## C (space group Fd-3m), Ge on C's site next to S on C's site, charge -1, spin 1/2, about Cs symmetry, nucleus: Ge with 3 C at 1.77 to 1.78 Å and 1 S at 1.98 Å, part of the defect, 2.71 Å from the atom with the most spin
HSE06 hybrid DFT results
remark: the isotropic part lacks core polarization
⁷³Ge hyperfine principal value A_1 (ordered by increasing magnitude): -14.0 MHz
⁷³Ge hyperfine principal value A_2 (ordered by magnitude): -14.4 MHz
⁷³Ge principal hyperfine coupling constant (largest in magnitude): -15.2 MHz

## germanium (Ge), Cu at a substitutional site, at the measured lattice, charge -1, spin 1, about C3v symmetry, nucleus: Ge with 4 Ge at 2.45 to 2.46 Å, 3.96 Å from the atom with the most spin, mean of 6 alike
HSE06 hybrid DFT results
remark: the ground state is unsure; probably depends on the cell's size; sensitive to the k-mesh; rough, as it's sensitive to the k-mesh; the isotropic part lacks core polarization
⁷³Ge hyperfine principal value A_1 (ordered by increasing magnitude): -1.95 MHz
⁷³Ge hyperfine principal value A_2 (ordered by magnitude): -2.24 MHz
⁷³Ge principal hyperfine coupling constant (largest in magnitude): -5.83 MHz